Computed values

rhombohedral MgY2HfO6 (space group R-3), fixed MgLa2HfO6 cell by HSE06 -> calculated Eg^dir 5.746 eV
cubic Ba2AuP (space group Fm-3m), -1.5% (111) biaxial strain by TASK -> calculated Eg^dir 1.773 eV
CdGa2S4 (space group I-4), on the lattice of CoGa2S4 by r²SCAN+rVV10 -> calculated Eg^dir 2.853 eV [observed: unstrained CdGa2S4 (I-4): smallest direct gap = 3.44 eV (optical absorption)]
monoclinic Ag2CdThTe4 (space group P2/m) by DSH -> calculated Eg^dir 1.347 eV
orthorhombic YIn2Ga2N5 (space group Imm2), fixed ScIn2Ga2N5 cell by HSE06 -> calculated Eg^dir 1.927 eV
cubic CsK2Bi (space group Fm-3m) by PBEsol -> calculated Eg^dir 0.464 eV
tetragonal Cs2SnCl4Br2 (space group I4/mmm) by MS-PBEl -> calculated Eg^dir 2.773 eV
tetragonal CsLiHgTe2 (space group I-4m2) by DD-r²SCANH -> calculated Eg^dir 1.707 eV
rhombohedral AlBN2 (space group R3m), at 15 gigapascals by HSE06 -> calculated Eg^dir 5.183 eV
trigonal BaSr2HfSn2O9 (space group P3m1) by HSE06 -> calculated Eg^dir 4.937 eV
trigonal Ga2AlAs3 (space group P3m1), +3.6% (0001) biaxial strain by GLLB-SC -> calculated Eg^dir 0.503 eV
monoclinic MgCu2GeTeSe3 (space group Cm) by r2SCAN -> calculated Eg^dir 0.394 eV
orthorhombic silicon disulfide by r²SCAN+rVV10 -> calculated Eg^dir 3.433 eV
Mg2ZnO3 (space group Cc) by B1WC -> calculated Eg^dir 3.873 eV
hexagonal K4Na2AsSb (space group P-6m2) by LDA -> calculated Eg^dir 0.413 eV
rhombohedral BaLa2TiO6 (space group R3) by HSE06 -> calculated Eg^dir 5.116 eV
rhombohedral CdMg3S3Se (space group R3m) by HSE06 -> calculated Eg^dir 3.257 eV
trigonal Na2InScS4 (space group P-3m1) by r2SCAN -> calculated Eg^dir 2.523 eV
trigonal Cs2LiInCl6 (space group P-3m1) by HSEsol -> calculated Eg^dir 4.943 eV
Ba2AuBi (space group Fm-3m), on the lattice of Ba2AuSb by GW (G0W0 from r²SCAN) -> calculated Eg^dir 1.308 eV
rhombohedral Cd2Hg5Te7 (space group R3m), fixed Mg2Hg5Te7 cell by HISS -> calculated Eg^dir 0.510 eV
trigonal Mg2Zn2S3Se (space group P3m1), +2% strain along [11-20], no Poisson relaxation by PBEsol -> calculated Eg^dir 1.714 eV
cubic Ca3PbF8 (space group Pm-3m), +1.6% (001) biaxial strain, out-of-plane dimension fixed by r2SCAN -> calculated Eg^dir 6.018 eV
orthorhombic HfSnO4 (space group Cmmm), -2.25% (100) biaxial strain by PBEsol -> calculated Eg^dir 2.534 eV